Computed values

When CaNbO6V in P-31c, trigonal is calculated with DFT (r2SCAN), the modulus of the niobium nuclear quadrupole coupling e²Qq/h is 22.6 MHz, the highest NQR transition frequency for Nb is 3.77 MHz, the electric field gradient V_zz at V is -0.82 ×10²¹ V/m², the quadrupole asymmetry parameter for vanadium is 0.00, the modulus of the vanadium nuclear quadrupole coupling e²Qq/h is 1.04 MHz and the highest NQR transition frequency for V is 0.222 MHz.
When Cd(CH4N2S)2(SCN)2 in P-1, triclinic is calculated with r2SCAN+rVV10, the elastic stiffness C45 is -4.7 GPa, the elastic stiffness C46 is 2.2 GPa and the elastic stiffness C56 is 0.1 GPa.
When Nb6Sn6Zr in P6/mmm, hexagonal is calculated with DFT (r2SCAN), the plasma frequency ω_p is 2.72 eV, the r.m.s. Fermi speed is 3.85 ×10⁵ m/s, the ρλ is 27.9 ×10⁻¹⁶ Ω m², the minimum plasma frequency is 2.51 eV, the maximum plasma frequency is 2.82 eV and the ρλ along the most favorable axis is 26.2 ×10⁻¹⁶ Ω m².
We ran r2SCAN+rVV10 on C5H7N9 in Pc and found that its per-atom electron population of the occupied C(2p) states is 2.4, its occupied C 2p band center relative to the valence band maximum is -5.48 eV, its per-atom electron population of the occupied H(1s) states is 0.5, its occupied H 1s band center relative to the valence band maximum is -7.16 eV, its per-atom electron population of the occupied N(2p) states is 3.6 and its occupied N 2p band center relative to the valence band maximum is -3.92 eV.
We ran DFT (r2SCAN) on Al2Co2IrMn2Pt in P-4m2, tetragonal and found that its magnetization M is 1.15 μB per atom.
When AgAs2Pd5 in Immm, orthorhombic is calculated with DFT (r2SCAN), the bare Drude plasma energy is 4.18 eV, the minimum unscreened plasma energy over polarizations is 3.66 eV, the −ε_1/ε_2 at 633 nm is 0.55, the opaque-surface solar absorptance α_sol is 37 %, the light transmittance τ_v of a 10 nm layer is 33 % and the spectral width of the hyperbolic regime is 0.00 eV.
When CuF8K2Rb in P2/m, monoclinic is calculated with DFT (r2SCAN), the nearest-neighbour bond length d(Cu–F) is 1.78 Å, the nearest-neighbour F–F distance is 1.94 Å, the nearest-neighbour bond length d(K–F) is 2.58 Å and the nearest-neighbour bond length d(Rb–F) is 2.88 Å.
When Ca2MnO6Ta in P21/c, monoclinic is calculated with r2SCAN+U, the mean Bader atomic volume of calcium is 11.4 Å3, the mean Bader atomic volume of manganese is 7.7 Å3, the mean Bader atomic volume of tantalum is 8.8 Å3 and the mean Bader atomic volume of oxygen is 12.9 Å3.
We ran DFT (r2SCAN) on AlRhSc4Zn2 in R-3m, rhombohedral and found that its electric field gradient V_zz at Al is -0.79 ×10²¹ V/m², its quadrupole asymmetry parameter for aluminum is 0.00, its modulus of the aluminum nuclear quadrupole coupling e²Qq/h is 2.80 MHz and its highest NQR transition frequency for Al is 0.839 MHz.
When CoF4K2 in C2/m, monoclinic is calculated with r2SCAN+U, the bulk-to-shear modulus ratio is 2.21, the longitudinal wave velocity is 5.10 km/s, the transverse elastic wave velocity v_t is 2.71 km/s, the average sound speed v_avg is 3.03 km/s, the Debye characteristic temperature is 362 K and the minimum lattice thermal conductivity is 0.95 W/m·K.
When iridarsenite (As2Ir) is calculated with DFT (r2SCAN), the electron effective mass along the a axis is 0.89 m0, the electron mass parallel to the b-axis is 1.4 m0 and the effective electron mass along c* is 2.1 m0.
We ran r2SCAN+rVV10 on Th(NO3)2(OH)2·2H2O in C2/c, monoclinic and found that its per-atom electron population of the occupied Th(6d) states is 1.3, its occupied Th 6d band center relative to the valence band maximum is -2.99 eV, its per-atom electron population of the occupied Th(5f) states is 0.5, its occupied Th 5f band center relative to the valence band maximum is -1.65 eV, its per-atom electron population of the occupied N(2p) states is 1.8 and its occupied N 2p band center relative to the valence band maximum is -7.52 eV.
When CuF9Mn2 in C2/m, monoclinic is calculated with r2SCAN+U, the mean Bader atomic volume of copper is 8.4 Å3, the mean Bader atomic volume of manganese is 6.8 Å3 and the mean Bader atomic volume of fluorine is 14.6 Å3.
We ran DFT (r2SCAN) on Rb2GeF6 in P-3m1 and found that its rigidity modulus is 15.4 GPa, its elastic modulus is 39.5 GPa, its Poisson coefficient is 0.28, its density is 4.23 g/cm3, its B is 29.7 GPa and its universal anisotropy factor A_U is 0.58.
We ran DFT (r2SCAN) on Ag2Al3Zn in P63/mmc, hexagonal and found that its mean Bader atomic volume of silver is 20.0 Å3, its mean Bader atomic volume of zinc is 18.2 Å3 and its mean Bader atomic volume of aluminum is 12.8 Å3.
We ran DFT (r2SCAN) on AlRhTiZn in F-43m, cubic and found that its CIELAB lightness L* is 78, its CIELAB a* is 6, its color parameter b* is 7 and its CIELAB chroma C* is 9.